First-principles data

With transition-state theory on optB88-vdW//r2SCAN+rVV10, we obtain for MoO2Cl2 adsorbed on Cu(100)-c(2×2)-Cl (fourfold hollow sites) (surface cell area 1.01 nm²) (remark: not checked against measurements) a log10 of the rate constant of molecular desorption in s⁻¹ (150 °C) of 11.9 and a log10 of the rate constant of molecular desorption in s⁻¹ (250 °C) of 12.7.
Calculations on diethylzinc adsorbed on a full inhibitor layer of butanethiol (bound by BuSH → C4H9S* + ½ H2; 5.6 per nm²), less one molecule per cell, on TiN (100), bare (surface cell area 1.78 nm²) with transition-state theory on r2SCAN+rVV10 (remark: not checked against measurements; the reference layer relaxed to a lower form; with estimated vibrations) yield a log10 of the rate constant of molecular desorption in s⁻¹ (150 °C) of 12.2.
Calculations on H2 adsorbed on a full inhibitor layer of iodoethane (bound by EtI → C2H5* + I*; 2.6 per nm²) on clean Mo(110) surface (surface cell area 1.54 nm²) with transition-state theory on rev-vdW-DF2//r2SCAN+rVV10 (remark: r2SCAN+rVV10 missed its lab check on layers' densities and losses) yield a log10 of the rate constant of molecular desorption in s⁻¹ (150 °C) of 12.0, a log10 of the rate constant of molecular desorption in s⁻¹ (250 °C) of 12.0, a log10 of the rate constant of molecular desorption in s⁻¹ (350 °C) of 11.9 and a log10 of the rate constant of molecular desorption in s⁻¹ (450 °C) of 11.9.
With transition-state theory on HSE06-D3(BJ)//r2SCAN+rVV10, we obtain for HfCl4 adsorbed on a full inhibitor layer of butanethiol (bound by BuSH + NH2* → C4H9S* + NH3; 3.8 per nm²) on monoclinic HfO2(001) (aminated, bridging NH2: 3.8 nm⁻², bridging OH: 3.8 nm⁻²) (surface cell area 1.06 nm²) (remark: not checked against measurements; the slab has a lower form; with estimated vibrations) a log10 of the rate constant of molecular desorption in s⁻¹ (150 °C) of 12.5.
With transition-state theory on rev-vdW-DF2//r2SCAN+rVV10, we obtain for (cyclopentadienyl)tris(dimethylamido)hafnium adsorbed on a full inhibitor layer of butyltrihydroxysilane (bound by Si(nBu)(OH)3 → SiC4H11O3* + ½ H2; 5.1 per nm²) on clean Ru(0001) surface (surface cell area 1.57 nm²) (remark: not checked against measurements; with estimated vibrations) a log10 of the rate constant of molecular desorption in s⁻¹ (150 °C) of 12.8.
Calculations on (cyclopentadienyl)tris(dimethylamido)hafnium adsorbed on α-cristobalite SiO2(101) (Si-H coverage 4.9 nm⁻²) (surface cell area 1.63 nm²) with transition-state theory on r2SCAN+rVV10 (remark: not checked against measurements) yield a log10 of the rate constant of molecular desorption in s⁻¹ (150 °C) of 12.6.
Calculations on Mo(CO)6 adsorbed on H/Si(110) (1 H on each first-layer Si) (surface cell area 1.25 nm²) with transition-state theory on HSE06-D3(BJ)//r2SCAN+rVV10 (remark: not checked against measurements) yield a log10 of the rate constant of molecular desorption in s⁻¹ (150 °C) of 12.7.
Calculations on H2 adsorbed on amorphous TiO2 with 4.1 OH per nm², carrying the product of O-H* + MoOCl4 → O-MoOCl3* + HCl (1.46 nm² cell) with transition-state theory on rev-vdW-DF2//r2SCAN+rVV10 (remark: not checked against measurements; one patch of a glass that a learned potential made) yield a log10 of the rate constant of molecular desorption in s⁻¹ (150 °C) of 12.8, a log10 of the rate constant of molecular desorption in s⁻¹ (250 °C) of 12.8, a log10 of the rate constant of molecular desorption in s⁻¹ (350 °C) of 12.7 and a log10 of the rate constant of molecular desorption in s⁻¹ (450 °C) of 12.6.